Calculated properties

crystal, symmetry, system, functional, remark, electron effective mass [m_e], experiment
B2NP, "Cmm2, no. 35", -, GFN1-xTB (tight binding), -, 0.79, -
WMoS3Se, "P3m1, no. 156", "ε_biax = +2% in the (0001) plane, all other strains zero", PBE+D3(BJ), doubtful, 0.62, -
SiBr4, "P21/c, no. 14", uniaxially strained by -1.5% along [001], r²SCAN+rVV10, -, 0.68, -
Ba2OTe, "P3m1, no. 156", -, PBEsol+D3, -, 0.33, -
GeBi3SbTe7, "P3m1, no. 156", pressurized to 1 GPa, DFT-LDA, -, 0.11, -
calcite CaCO3, R-3c, +2.25% shear strain between [1-100] and [0001], LAK, doubtful, 1.63, -
Y2Al3BN6, "Cm, no. 8", lattice fixed to that of In2Al3BN6, DFT (PBEsol), -, 0.87, -
CsPbBr2Cl, "P4/mmm, no. 123", -, WC, -, 0.20, -
PbSi4C5, "R3m, no. 160", -, DFT-LDA, -, 0.37, -
Na2Cd3Te4, "P-43m, no. 215", -, MS2, -, 0.13, -
cubic perovskite PbZrO3, -, -, DFT (PBE), -, 0.28, -
delafossite AgTaN2, "R-3m, no. 166", -, r2SCAN meta-GGA, -, 0.37, -
ZnTe, F-43m, +3.6% biaxial strain in the (001) plane, WC, -, 0.06, unstrained ZnTe (F-43m): electron mass = 0.12 m_e (weighted average over directions)
ordered Hf0.25Ti0.75O2, "C2/m, no. 12", uniaxially strained by +1.5% along [010], DFT (PBEsol), doubtful, 0.90, -
ScAl3O6, R-3, -, r2SCAN meta-GGA, doubtful, 2.77, -
Y3ScO6, "R3, no. 146", biaxially strained by +1% in the (10-10) plane, r2SCAN meta-GGA, doubtful, 0.75, -